When a N_O center (site 1 of 3) in tetragonal AlHfNbO6 (P4_2nm) (4.17% N) is calculated with DFT (r2SCAN), the total magnetization of the cell is 1 Bohr magnetons and the max. atomic spin moment ms is 0.687 Bohr magnetons.
When a neutral As vacancy (site 4 of 4) in In5AlP2As4 (P3m1) (48-atom cell) is calculated with hybrid DFT (HSE06) (remark: doubtful), the total magnetization of the cell is 0.500 Bohr magnetons and the max. atomic spin moment ms is 0.059 Bohr magnetons.
We ran SOGGA11 on a v_Zn⁰ center (site 1 of 8) in trigonal ordered ZnS0.125Se0.875 (P3m1) (48-atom cell) (remark: doubtful: the moment doesn't fit the electron count, so bands are partly filled on this k-mesh) and found that its total magnetization of the cell is 0.613 Bohr magnetons and its max. atomic spin moment ms is 0.064 Bohr magnetons.
When a v_Hg⁰ center (site 1 of 2) in trigonal Cd2HgSeTe2 (P3m1) (36-atom cell) is calculated with DFT (PBEsol) (remark: doubtful), the total magnetization of the cell is 0.241 Bohr magnetons and the max. atomic spin moment ms is 0.039 Bohr magnetons.
When a Mo_Se⁰ center (next to 2 Mo and 1 W) in a sheet of MoSe6VW (27-atom cell) is calculated with BEEF-vdW, the total magnetization of the cell is 1 Bohr magnetons and the max. atomic spin moment ms is 0.592 Bohr magnetons.
We ran DFT-LDA on a v_Sb⁰ center in pyrochlore calcium pyroantimonate (44-atom cell) and found that its total magnetization of the cell is 5 Bohr magnetons and its max. atomic spin moment ms is 0.472 Bohr magnetons.
When Co substituting for Al in AgCuAl2S4 (I-42m) (1 in 8) is calculated with DFT (PBEsol) (remark: doubtful: the moment doesn't fit the electron count, so bands are partly filled on this k-mesh), the total magnetization of the cell is 3.111 Bohr magnetons and the max. atomic spin moment ms is 2.037 Bohr magnetons.
When Hg substituting for Ga in TiCoPdGa (F-43m) (1 in 8) is calculated with DFT (PBEsol) (remark: doubtful: the cells may be in different spin or electronic states, so their differences needn't come from the stated change), the total magnetization of the cell is 0.097 Bohr magnetons.
When a Ni_Te center in orthorhombic TeO2 (tellurium(IV) oxide) (P2_12_12_1) (25% Ni) is calculated with mBJ, the total magnetization of the cell is 2 Bohr magnetons and the max. atomic spin moment ms is 1.788 Bohr magnetons.
We ran r2SCAN+rVV10 on a Cd_Sc center (site 2 of 4) in rhombohedral O9Sc4Sr3 (R3) (1 in 8) and found that its total magnetization of the cell is 1 Bohr magnetons and its max. atomic spin moment ms is 0.170 Bohr magnetons.
When a Zr_V center in monoclinic AgF4NaO4V2 (P2/c) (1 in 8) is calculated with DFT (r2SCAN), the total magnetization of the cell is 1 Bohr magnetons and the max. atomic spin moment ms is 0.263 Bohr magnetons.
When an O_i⁰ center in rhombohedral MgMoO6Sc2 (R3) (40-atom cell) is calculated with BEEF-vdW, the total magnetization of the cell is 6 Bohr magnetons and the max. atomic spin moment ms is 1.496 Bohr magnetons.
We ran r2SCAN+D3(BJ) on Te substituting for Br (next to 2 Lu) in a sheet of LuScS2Br2 (1 in 12) and found that its total magnetization of the cell is 1 Bohr magnetons and its max. atomic spin moment ms is 0.626 Bohr magnetons.
We ran DFT-LDA on Bi substituting for Se (site 6 of 7) in W3MoSSe7 (Pm) (1 in 14) (remark: doubtful) and found that its total magnetization of the cell is 0.007 Bohr magnetons and its max. atomic spin moment ms is 0.001 Bohr magnetons.
When a Hf_Ti center in rhombohedral Mo2O6TiV (R3) (1 in 4) is calculated with DFT (r2SCAN) (remark: doubtful), the total magnetization of the cell is 6 Bohr magnetons and the max. atomic spin moment ms is 1.918 Bohr magnetons.
When a Cl_O center in orthorhombic BaH4O4P2 (Ccce) (1 in 16) is calculated with DFT (PBEsol), the total magnetization of the cell is 1 Bohr magnetons and the max. atomic spin moment ms is 0.573 Bohr magnetons.
We ran DFT (PBEsol) on a Li_i⁰ center in rhombohedral C4CuK3N4 (R3c) (24-atom cell) and found that its total magnetization of the cell is 1 Bohr magnetons and its max. atomic spin moment ms is 0.083 Bohr magnetons.
We ran MGGAC on a neutral Cd vacancy (site 4 of 5) in Cd8Se3Te5 (Cm) (32-atom cell) (remark: doubtful: the moment doesn't fit the electron count, so bands are partly filled on this k-mesh) and found that its total magnetization of the cell is 1.511 Bohr magnetons and its max. atomic spin moment ms is 0.325 Bohr magnetons.
We ran r2SCAN+D3(BJ)-ATM on a Sb_Te center (next to 3 Cd and 1 Zn) in trigonal ordered Cd0.25Zn0.75Se0.5Te0.5 (P3m1) (12.5% Sb) (remark: doubtful: the moment doesn't fit the electron count, so bands are partly filled on this k-mesh) and found that its total magnetization of the cell is 0.556 Bohr magnetons and its max. atomic spin moment ms is 0.144 Bohr magnetons.
We ran DFT (PBEsol) on a Ti_Y center (site 2 of 2) in monoclinic O4Y2Zn (C2/m) (1 in 8) and found that its total magnetization of the cell is 1 Bohr magnetons and its max. atomic spin moment ms is 0.064 Bohr magnetons.
When a Mn_Cl⁰ center in orthorhombic ClHMnO (Cmc2_1) (32-atom cell) is calculated with DFT (r2SCAN), the total magnetization of the cell is 4 Bohr magnetons and the max. atomic spin moment ms is 4.377 Bohr magnetons.
We ran DFT-LDA on a P_Se center (site 2 of 5) in a sheet of ordered W0.4Mo0.6Se2 (1 in 20) and found that its total magnetization of the cell is 0.980 Bohr magnetons and its max. atomic spin moment ms is 0.374 Bohr magnetons.
We ran r2SCAN+rVV10 on Re on the Sn site in tetragonal O4 Sn1 Sr2 (P42/ncm, tetragonal) (on 1 of 4 sublattice sites) and found that its total magnetization of the cell is 3 Bohr magnetons and its max. atomic spin moment ms is 1.663 Bohr magnetons.
When a Mo_Si center in stannite Cu2SiTe4Zn (1 in 5) is calculated with DFT (r2SCAN), the total magnetization of the cell is 2 Bohr magnetons and the max. atomic spin moment ms is 1.631 Bohr magnetons.